We ran PBEsol on the (20-21) surface of TiNbN2 (space group P63/mmc) and found that its surface energy σ is 2.21 J/m2.